Calculated properties

Q: What does BLYP give for a neutral V_{Ti} center in TiMnCo4 [F-43m] (supercell of 24 atoms)?
A: The near-Fermi-level density of states (DOS, window half-width ≈ 0.4 eV) is 1.230 states/eV per atom, the spin polarisation in the vicinity of the Fermi level is -31.55 %, the net spin magnetic moment per cell is 32.57 μ_B and the maximum local spin moment is 3.340 μ_B.